Computed values

[PBEsol ΔSCF on r2SCAN+rVV10 geometries] hydroxylated (0001) slab of wurtzite ZnO (bridging OH: 5.6 nm⁻²), B atom (bonded to 3 F, and to O of the surface) of intact adsorbed BF3, adsorption density 0.92 nm⁻² (remark: its lab check passed, but had no case like this; the slab has an unscreened polarization field; the slab's own field lowers the top's lines by roughly 0.2 eV against the substrate's; a bond of the surface opens): BE(B 1s) relative to E_vac of the surface prior to adsorption (single-line experimental calibration) = 197.12 eV
[r2SCAN+rVV10] a-SiO2 carrying 2.1 trimethylsilyloxy groups and 2.1 OH per square nanometre, C atom (in C4H8O; bonded to 2 H and 2 C; one of 2 alike) of reacted butanal (turned into C5H11O (with CH3 from the slab, on Si)), adsorption density 0.69 nm⁻² (remark: one small patch, and a learned potential made the glass; the surface is metastable, as it has a lower form; other products may be lower): r(C-H) = 1.10 Å, carbon–carbon bond length = 1.52 Å, perpendicular height above the outermost heavy atom of the adsorbate-free substrate = 0.0 Å